First-principles data

## α-cristobalite SiO2(101) with 4.9 Q3 silanols per nm², etch step (*CH2)(*O)2SiF + HF(g) + NH3(g) → (*O)2SiF2 + *CH3 + NH3(g) (HF breaking the Si-C back bond, with NH3 as the proton's relay; CH2 in place of one of the site's O neighbours), 1.63 nm² cell
transition-state theory on rev-vdW-DF2//r2SCAN+rVV10 results
remark: r2SCAN+rVV10 missed its lab check on barriers
log10 k_ads→TS (s⁻¹) at 25 °C, adsorbed state as reactant: -26.5
log10 k_ads→TS (s⁻¹) at 250 °C, adsorbed state as reactant: -9.9
log10 k_ads→TS (s⁻¹) at 600 °C, adsorbed state as reactant: -1.1